r2SCAN+rVV10 predicts that the band of the bend of GeH bonded to three Si (2 modes per cell) at the reacting site after the step GeH4(g) → GeH3* + H* (at neighbouring atoms of two dimers in one row (bare Ge and bare Ge)) on Si(001)-2×1 surface without adsorbates (2.4 nm² supercell) (remark: not checked against measurements; this method's intensities are noisy on Si and Ge, and weak ones by twofold or more; the product may have lower forms) has an integrated IR absorption intensity per cell, polarised along the surface normal of 0.6 km/mol. r2SCAN+rVV10 predicts that the band of the Si-O stretch of OH bonded to Si (mixed with the motion of the slab's own bonds; the lower in wavenumber of 2 such; one mode per cell) at the reacting site before the step O-H* + O-SiMe2(NMe2)* → (O)2SiMe2* + HNMe2 (earlier: SiMe2(NMe2)2 binds at O-H and loses NMe2 as HNMe2) on amorphous SiO2 with 4.1 OH per nm² (1.5 nm² cell) (remark: not checked against measurements; one small patch, and a learned potential made the glass) has an integrated IR absorption intensity per cell, polarised along the surface normal of 8.2 km/mol.